First-principles data

Q: What does rev-vdW-DF2//r²SCAN+rVV10 give for the reaction [C5H9O2]* + MoO2Cl2 → Cl* + [C5H9O2]MoO2Cl at a full inhibitor layer of pivalic acid (bound by tBuCOOH + OH* → C5H9O2* + H2O; 2.8 per nm²) on amorphous SiO2 with 4.1 OH per nm² (1.45 nm² cell) (remark: not checked against measurements; one patch of a glass that a learned potential made; the slab has a lower form)?
A: The energy of the transition state with respect to the separated reactants is 1.22 eV, the activation energy from the adsorbed state is 1.71 eV and the reaction energy from the separated reactants to the separated products is 1.43 eV.